Calculations on PbB2S3F2 in P31m with optB86b-vdW yield a conduction-band effective mass of 1.04 m_e.
Calculations on monoclinic sodium rubidium bismuth telluride NaRbBi2Te4 in C2 with PBEsol+D3(BJ) yield a conduction-band effective mass of 0.21 m_e.
With r2SCAN meta-GGA, we obtain for orthorhombic AlGaNP in Pmc2_1 a conduction-band effective mass of 0.28 m_e.
Calculations on monoclinic C2HgN2Te2 in P2_1/c with r2SCAN+D3(BJ) (remark: doubtful: it relaxed to a cell whose proportions differ from the given one's by over 8%) yield a conduction-band effective mass of 1.11 m_e.